First-principles data

tetragonal ordered Cd₀.₈Zn₀.₂Se [I-4, #82] (under biaxial strain of -3.6% in the (001) plane) was studied in DFT-HSE06, where its out-of-plane strain ε_⊥ for the (001) orientation equals 4.717 %.
tetragonal TiCo₂Sn [P4/mmm, #123] (under biaxial strain of +0.5% in the (001) plane) was studied in DFT-r2SCAN, where its out-of-plane strain ε_⊥ for the (001) orientation equals -0.367 %.
Within DFT-r2SCAN, tetragonal Pd₅PbAs [P4/mmm, #123] (under biaxial strain of -2.4% in the (001) plane) is found to have an out-of-plane strain ε_⊥ for the (001) orientation of 2.981 %.
Within DFT-r2SCAN, tetragonal CdHgOTe [P-4, #81] (under biaxial strain of -1.5% in the (001) plane) is found to have an out-of-plane strain ε_⊥ for the (001) orientation of 2.339 %.